DFT (r2SCAN) gives Zr23NbN12 [Pmm2] a density of 6.80 g/cm³, an energy above competing phases of 11 meV/atom, a cohesive energy of 6.77 eV/atom and a states at Fermi level of 0.42 per eV per atom.

DFT (r2SCAN) predicts that Y4ZrRh5 [No. 123] has a density of 8.18 g/cm³, an energy above competing phases of 7 meV/atom, a cohesive energy of 5.80 eV/atom and a states at Fermi level of 0.51 per eV per atom.

DFT-PBEsol gives YHfSn [No. 139] a density of 8.62 g/cm³, an energy above competing phases of 47 meV/atom and a states at Fermi level of 1.47 per eV per atom.

In the lab, Ta3Si (P42/n) shows a density of 14.11 g/cm³ (PTi3 type). r²SCAN+rVV10 predicts that Ta3Si [No. 86] has a density of 14.23 g/cm³, an energy above competing phases of -20 meV/atom, a cohesive energy of 7.95 eV/atom and a states at Fermi level of 0.50 per eV per atom.

In experiments on InS (Pnnm), the density is 5.18 g/cm³. r²SCAN+rVV10 predicts that InS [No. 139] has a density of 5.54 g/cm³, an energy above competing phases of 23 meV/atom and a cohesive energy of 3.55 eV/atom.

DFT (r2SCAN) predicts that ScIr7 [No. 225] has a density of 19.86 g/cm³, an energy above competing phases of -60 meV/atom, a cohesive energy of 7.13 eV/atom and a states at Fermi level of 0.62 per eV per atom.

r²SCAN+rVV10 gives Rb2RuONI5 [No. 62] a density of 4.58 g/cm³, an energy above competing phases of 42 meV/atom and a cohesive energy of 3.20 eV/atom.

r²SCAN+U gives ZnRuO4 [P2/c] a density of 6.00 g/cm³ and an energy above competing phases of 97 meV/atom.

DFT (r2SCAN) predicts that La8Ir24Al15Si [No. 35] has a density of 12.20 g/cm³, an energy above competing phases of 43 meV/atom, a cohesive energy of 6.36 eV/atom and a states at Fermi level of 0.53 per eV per atom.

Measurements on YAsO4 (I41/amd) find a density of 4.866 g/cm³ (chernovite, single crystal, calculated from X-ray cell). DFT (r2SCAN) predicts that chernovite-(Y) (YAsO4) has a density of 4.81 g/cm³, an energy above competing phases of -191 meV/atom and a cohesive energy of 5.68 eV/atom.

DFT (r2SCAN) gives CaScBi [No. 139] a density of 5.62 g/cm³, an energy above competing phases of -6 meV/atom, a cohesive energy of 3.62 eV/atom and a states at Fermi level of 0.46 per eV per atom.

DFT (r2SCAN) gives KPd2 [No. 227] a density of 7.00 g/cm³, an energy above competing phases of -49 meV/atom, a cohesive energy of 3.07 eV/atom and a states at Fermi level of 0.60 per eV per atom.

r²SCAN+rVV10 predicts that Pd6Al [R-3m] has a density of 10.80 g/cm³, an energy above competing phases of 80 meV/atom, a cohesive energy of 4.66 eV/atom and a states at Fermi level of 0.77 per eV per atom.

r²SCAN+rVV10 gives RuNbO4 [No. 109] a density of 6.43 g/cm³, an energy above competing phases of 16 meV/atom, a cohesive energy of 6.30 eV/atom and a states at Fermi level of 0.11 per eV per atom.

r²SCAN+rVV10 predicts that La3Ni3Bi [P63/m] has a density of 7.84 g/cm³, an energy above competing phases of 19 meV/atom, a cohesive energy of 4.83 eV/atom and a states at Fermi level of 0.47 per eV per atom.

B3LYP gives ordered Mg0.875Cd0.125Zn2As2 [No. 12] a density of 5.17 g/cm³ and an energy above competing phases of 58 meV/atom.

r²SCAN+rVV10 gives Ag2ZrTe3 [No. 12] a density of 6.87 g/cm³, an energy above competing phases of 7 meV/atom and a cohesive energy of 3.87 eV/atom.

r²SCAN+rVV10 predicts that FeSb3C8N8H20F24 [No. 1] has a density of 2.76 g/cm³, an energy above competing phases of 200 meV/atom and a cohesive energy of 4.06 eV/atom.

DFT (r2SCAN) gives ZrTa2B4 [No. 71] a density of 10.91 g/cm³, an energy above competing phases of 28 meV/atom, a cohesive energy of 7.56 eV/atom and a states at Fermi level of 0.14 per eV per atom.

r²SCAN+U gives Zr2MoO6 [No. 2] a density of 6.08 g/cm³ and an energy above competing phases of 74 meV/atom.

In experiments on AgSbTe2 (Fm-3m), the density is 7.12 g/cm³ (composition may be Ag19Sb29Te52). r²SCAN+rVV10 predicts that AgSbTe2 [R-3m] has a density of 7.24 g/cm³, an energy above competing phases of 11 meV/atom, a cohesive energy of 2.84 eV/atom and a states at Fermi level of 0.25 per eV per atom.

r²SCAN+rVV10 predicts that ordered Hg0.8Cd0.2S [No. 119] has a density of 7.00 g/cm³, an energy above competing phases of 36 meV/atom and a cohesive energy of 2.28 eV/atom.

In experiments on Ca2BeSi2O7 (P-421m), the density is 3.03 g/cm³ (gugiaite). DFT (r2SCAN) predicts that Ca2BeSi2O7 [No. 113] has a density of 3.12 g/cm³, an energy above competing phases of -11 meV/atom and a cohesive energy of 6.34 eV/atom.

r²SCAN+rVV10 predicts that La3BiO2 [No. 139] has a density of 7.70 g/cm³, an energy above competing phases of 89 meV/atom, a cohesive energy of 5.95 eV/atom and a states at Fermi level of 0.63 per eV per atom.